First-principles data

K1 Nb1 S2 in P6$_{3}$/mmc, No. 194, (11$\bar{2}$0) surface, 8.5 Å thick layer; PBEsol; average nearest-neighbor distance: 2.576 Å; separation of the film's two opposite outermost atomic planes: 8.240 Å; smallest interatomic separation: 2.370 Å
Al2 As1 P1 in P3m1, No. 156, (11$\bar{2}$0) surface, 7.9 Å thick layer; PBE; average nearest-neighbor distance: 2.374 Å; separation of the film's two opposite outermost atomic planes: 6.577 Å; smallest interatomic separation: 2.322 Å
rock-salt rubidium chloride in Fm$\bar{3}$m, No. 225, (001) surface, 13.1 Å thick layer; PBEsol; average nearest-neighbor distance: 3.245 Å; separation of the film's two opposite outermost atomic planes: 9.789 Å; smallest interatomic separation: 3.237 Å
wurtzite cadmium(II) oxide in P6$_{3}$mc, No. 186, (11$\bar{2}$0) surface, 3.6 Å thick layer; r2SCAN; average nearest-neighbor distance: 2.214 Å; separation of the film's two opposite outermost atomic planes: 1.231 Å; smallest interatomic separation: 2.214 Å
Au2 Na2 Se1 Te1 in Amm2, No. 38, (010) surface, 9.3 Å thick layer; PBE; average nearest-neighbor distance: 2.680 Å; separation of the film's two opposite outermost atomic planes: 8.088 Å; smallest interatomic separation: 2.458 Å
GdFeO3-type monostrontium ruthenate, (100) surface, 11.0 Å thick layer; PBEsol; average nearest-neighbor distance: 2.039 Å; separation of the film's two opposite outermost atomic planes: 10.29 Å; smallest interatomic separation: 1.848 Å
rock-salt indium(III) phosphide, (110) surface, 7.7 Å thick layer; PBEsol; average nearest-neighbor distance: 2.616 Å; separation of the film's two opposite outermost atomic planes: 5.889 Å; smallest interatomic separation: 2.612 Å
L12 NbRu$_{3}$ in Pm$\bar{3}$m, No. 221, (111) surface, 9.0 Å thick layer; PBE; average nearest-neighbor distance: 2.630 Å; separation of the film's two opposite outermost atomic planes: 6.610 Å; smallest interatomic separation: 2.601 Å
Al1 Ga1 N2, thin (110)-oriented layer, ~10 Å thick ({100} of the parent cubic lattice), outermost Al replaced by In; PBEsol; average nearest-neighbor distance: 2.042 Å; vertical distance between the top and bottom atoms: 9.348 Å; distance from a substituent to the closest unsubstituted atom of the slab: 2.077 Å
rhombohedral LN in R3c, No. 161, (11$\bar{2}$0) surface, 7.7 Å thick layer; PBEsol; average nearest-neighbor distance: 1.883 Å; separation of the film's two opposite outermost atomic planes: 7.954 Å; smallest interatomic separation: 1.759 Å
Al1 As1 B2 P2 in Imm2, No. 44, (010) surface, 5.2 Å thick layer; PBEsol; average nearest-neighbor distance: 2.071 Å; separation of the film's two opposite outermost atomic planes: 4.010 Å; smallest interatomic separation: 1.937 Å
Cd4 Hg1 Te5 in Imm2, No. 44, (100) surface, 7.0 Å thick layer; PBE; average nearest-neighbor distance: 2.824 Å; separation of the film's two opposite outermost atomic planes: 5.135 Å; smallest interatomic separation: 2.808 Å
Ga1 Sb1 Se2 Te1 in R3m, No. 160, two-dimensional crystal, 1-layer slab; PBE+D3(BJ); average nearest-neighbor distance: 2.760 Å; vertical distance between the top and bottom atoms: 6.615 Å; lattice parameter a: 3.924 Å
RuAl (ruthenium monoaluminide) in P2$_{1}$3, No. 198, (001) surface, 9.5 Å thick layer; LDA; average nearest-neighbor distance: 2.462 Å; separation of the film's two opposite outermost atomic planes: 8.020 Å; smallest interatomic separation: 2.428 Å
In2 P1 Sb1 in P3m1, No. 156, (11$\bar{2}$0) surface, 4.4 Å thick layer; r2SCAN; average nearest-neighbor distance: 2.567 Å; separation of the film's two opposite outermost atomic planes: 3.172 Å; smallest interatomic separation: 2.490 Å
Ni3 Sb2 Sn2 in C2/m, No. 12, (001) surface, 5.1 Å thick layer; PBEsol; average nearest-neighbor distance: 2.518 Å; separation of the film's two opposite outermost atomic planes: 3.015 Å; smallest interatomic separation: 2.492 Å
Ir1 Si1 Ti1 in Pnma, No. 62, (010) surface, 3.8 Å thick layer; PBEsol; average nearest-neighbor distance: 2.438 Å; separation of the film's two opposite outermost atomic planes: 2.725 Å; smallest interatomic separation: 2.431 Å
Cs2TiBrICl4 in I4mm, (100) surface, 14.8 Å film; LDA; average nearest-neighbor distance: 2.633 Å; separation of the film's two opposite outermost atomic planes: 14.24 Å; smallest interatomic separation: 2.275 Å
bct elemental tin in I4/mmm, No. 139, (001) surface, 10.5 Å thick layer; PBE; average nearest-neighbor distance: 3.255 Å; separation of the film's two opposite outermost atomic planes: 8.520 Å; smallest interatomic separation: 3.230 Å
As2 Ga3 N1 in P3m1, No. 156, (11$\bar{2}$0) surface, 5.6 Å thick layer; PBEsol; average nearest-neighbor distance: 2.177 Å; separation of the film's two opposite outermost atomic planes: 4.571 Å; smallest interatomic separation: 1.871 Å
B1 Co1 Fe1 in Ima2, No. 46, (010) surface, 10.0 Å thick layer; PBEsol; average nearest-neighbor distance: 2.035 Å; separation of the film's two opposite outermost atomic planes: 8.963 Å; smallest interatomic separation: 1.849 Å
Pd1 Sn1, thin (010)-oriented layer, roughly 8 Å in thickness, outermost Pd sites occupied by Pt; PBE; average nearest-neighbor distance: 2.674 Å; vertical distance between the top and bottom atoms: 6.321 Å; distance from a substituent to the closest unsubstituted atom of the slab: 2.640 Å
fcc cobalt metal, (110) surface, 8.7 Å thick layer; PBE; average nearest-neighbor distance: 2.399 Å; separation of the film's two opposite outermost atomic planes: 7.247 Å; smallest interatomic separation: 2.369 Å
rock-salt strontium monotelluride, (110) surface, 11.7 Å thick layer; PBEsol; average nearest-neighbor distance: 3.241 Å; separation of the film's two opposite outermost atomic planes: 9.439 Å; smallest interatomic separation: 3.180 Å